According to HISS, an N dangling bond (backed by two Si) with S in place of the N near the interface of nitrided SiO2 on Si(001) (within non-crystalline SiO2, 2.0 Å from interface no. 2) (remark: one site in one model; shallow levels aren't counted) has a single stable charge state over the full range of EF in the Si gap of 0.00 e.